[r2SCAN meta-GGA] MnGaGe (space group P4/nmm), substitutional Nb on the Ge site (NbGe), 1-in-8 replacement: lattice parameter a = 4.087 Å, unit-cell parameter c = 5.876 Å, average distance from the dopant site to its 9 nearest neighbors = 2.718 Å, lattice volume change on a per-atom basis = 2.614 %
[HSEsol] (11-20) K4NaAt5 surface (space group R-3m), 10.0 Å thick layer: computed minimum vertical band gap = 3.582 eV